Computed values

Crystal	Symmetry	Functional	Result
Na3Sr3Sb2As	P-62m	r2SCAN+rVV10	V/N 30 A^3/atom
MgBiO3	Pnma	r2SCAN	real part ε1 of the complex permittivity for 633 nm light 6.6; imaginary part of the dielectric function at 633 nm 1.9
Bi3InAg4Sr2	P-4m2	r2SCAN+rVV10	ωp 3.46 eV; RMS Fermi velocity 6.89 ×10⁵ m/s; ρ·λ 29.5 ×10⁻¹⁶ Ω m²; min. plasma freq. 1.63 eV; max. plasma freq. 4.08 eV; electrical resistivity times electron mean free path (ρ·λ) for transport along the best axis 21.6 ×10⁻¹⁶ Ω m²
InCo2Nb2Sb	I-42d	r2SCAN	electron occupation of the 4d subshell per niobium atom 4.3; barycentre of the filled part of the Nb 4d band referenced to the valence band edge Ev -2.14 eV; electron occupation of the 3d subshell per cobalt atom 7.9; barycentre of the filled part of the Co 3d band referenced to the valence band edge Ev -1.70 eV; electron occupation of the 5s subshell per indium atom 1.1; barycentre of the filled part of the In 5s band referenced to the valence band edge Ev -6.11 eV
In2Mg2Te5	P-3m1	r2SCAN+rVV10	mean Bader effective charge QB of Mg 1.64 e; mean Bader effective charge QB of In 0.81 e; mean Bader effective charge QB of Te -0.98 e
Sc8P3Se4S	R-3m	r2SCAN	EFG tensor eigenvalue Vzz for P -0.14 ×10²¹ V/m²; EFG asymmetry parameter η at the P site 0.01; EFG tensor eigenvalue Vzz for S 0.00 ×10²¹ V/m²
RhWNb2	P4/mmm	r2SCAN	bulk modulus B 236 GPa
Li7Ge2	Cmmm	r2SCAN	Im ε_inter at ħω = 3 eV 12; Im ε_inter at ħω = 5 eV 5.8
Sn2Pt3Ca	P6/mmm	r2SCAN	PDOS(EF) of calcium 3d orbitals per eV per atom of Ca 0.33; PDOS(EF) of platinum 5d orbitals per eV per atom of Pt 0.55; PDOS(EF) of tin 5s orbitals per eV per atom of Sn 0.072; PDOS(EF) of tin 5p orbitals per eV per atom of Sn 0.48
ScTaGe	P4/nmm	r2SCAN	DOS at the Fermi level 0.45 per eV per atom
Mn5SrCl12	C2/m	r2SCAN+U+rVV10	mean Bader effective charge QB of Sr 1.61 e; mean Bader effective charge QB of Mn 1.45 e; mean Bader effective charge QB of Cl -0.74 e
BiZnMg6	Amm2	r2SCAN	electron count per formula unit in the interstitial region 2.21